{"compound": "diamond cubic Si", "space_group": "Fd-3m", "system": "Zn on Si's site next to interstitial O, charge -1, spin 1/2, about Cs symmetry, nucleus: Si with 1 O at 1.63 Å, 2 Si at 2.32 Å and 1 Zn at 2.48 Å, with the most spin", "method": "HSE06", "remark": "the isotropic part lacks core polarization", "eigenvalue of A(²⁹Si) closest to zero [MHz]": -220, "²⁹Si hyperfine parameter A2 (principal values ordered by magnitude) [MHz]": -222, "largest-magnitude principal value of the ²⁹Si hyperfine tensor [MHz]": -330}